Computed values

DFT-PBEsol predicts that AgVS3 in R3c (on the lattice of AgNbS3) (remark: doubtful: the gap is so narrow that the bands may be crossed or inverted) has a calculated band gap of 0.1 eV.
DFT (r2SCAN) gives a 2D sheet of ordered PbSe₀.₅S₀.₅ a calculated band gap of 1.7 eV.
PBE0@PBE gives tetragonal tungsten(VI) oxide in P4/ncc, no. 130 (+1.2% biaxial strain in the (001) plane) a calculated band gap of 3.1 eV. In the lab, unstrained WO3 (phase not stated) shows a band gap of 2.6 eV (direct).
hybrid DFT (HSE06) predicts that Sc₂InN₃ in P3̄m1, no. 164 has a calculated band gap of 2.2 eV.